Q: What does r2SCAN-D4/SMD//B3LYP-D4 give for the oxidation of the silicon model compound Si(SiH3)F2–H at the Si–H bond with HO2⁻ in water (3 further explicit waters, etchant at 1 mol/L, multistep oxidation) (remark: this method missed its lab check)?
A: The Gibbs energy barrier at 25 °C (largest rise from the reactants or any minimum reached first) is 65.1 kJ/mol and the log10 of the Eyring rate per bond in s⁻¹ (25 °C, 1 mol/L of etchant) is 1.4.

Task: estimate the ωB97M-V/SMD//B3LYP-D4 result for the aqueous cleavage of the Si-Si bond of SiF2-Si on an edge of a ten-atom cage cut from silicon and capped with H, as on a (100) face (a cluster model of silicon) by acid hydrolysis with H3O⁺ (3 further explicit waters, etchant at 1 mol/L, associative path) (remark: this method missed its lab check; rough, as its top isn't a saddle; probably too high, as the hydronium must stay beside the bond).
Answer: Gibbs energy barrier at 25 °C (largest rise from the reactants or any minimum reached first) 131.5 kJ/mol, log10 of the Eyring rate per bond in s⁻¹ (25 °C, 1 mol/L of etchant) -10.3 and log10 of the second-order Eyring rate constant per bond in L mol⁻¹ s⁻¹ (25 °C, dilute limit) -10.3

Task: estimate the ωB97M-V/C-PCM//B3LYP-D4 result for Ge–O bond cleavage in Ge(OH)-OGeOH (a cluster model of GeO) by H2O2 in aqueous solution with the reagent's O–O bond left intact (3 further explicit waters, etchant at 1 mol/L, associative path) (remark: this method missed its lab check).
Answer: Gibbs energy barrier at 25 °C (largest rise from the reactants or any minimum reached first, even off the path) 41.7 kJ/mol and log10 of the Eyring rate per bond in s⁻¹ (25 °C, 1 mol/L of etchant) 5.5

Task: estimate the ωB97M-V/SMD//B3LYP-D4 result for the aqueous cleavage of the Si-H bond of Si(SiH3)3-H (a cluster model of silicon) by OH⁻ (1 further explicit water, etchant at 1 mol/L, an alternative to the lowest path found, associative path) (remark: this method missed its lab check; with so few waters the barrier may be far off).
Answer: Gibbs energy barrier at 25 °C (largest rise from the reactants or any minimum reached first) 54.3 kJ/mol